cubic Sc2Ir (space group Fd-3m, no. 227) by r2SCAN -> permittivity at 633 nm (ε1) 5.9, permittivity at 633 nm (ε2) 25
rhombohedral Sc2Pt6B (space group R-3m, no. 166) by r2SCAN -> permittivity at 633 nm (ε1) 4.9, permittivity at 633 nm (ε2) 34
orthorhombic Sc6Au5Zn (space group Cmmm, no. 65) by r2SCAN -> permittivity at 633 nm (ε1) -2.7, permittivity at 633 nm (ε2) 8.3
tetragonal Nb2FeIn (space group P4/mmm, no. 123) by r2SCAN -> permittivity at 633 nm (ε1) 2.8, permittivity at 633 nm (ε2) 27
monoclinic Ba2ZnIn3 (space group Cm, no. 8) by r2SCAN -> permittivity at 633 nm (ε1) 2.6, permittivity at 633 nm (ε2) 24
tetragonal NiCuGa4 (space group I4/mcm, no. 140) by r2SCAN -> permittivity at 633 nm (ε1) -7.0, permittivity at 633 nm (ε2) 17
Cu3Au-type LiAu3 by r2SCAN -> permittivity at 633 nm (ε1) -15, permittivity at 633 nm (ε2) 4.2
tetragonal Ca2NbPt4Ge3 (space group P-4m2, no. 115) by r2SCAN -> permittivity at 633 nm (ε1) 4.3, permittivity at 633 nm (ε2) 17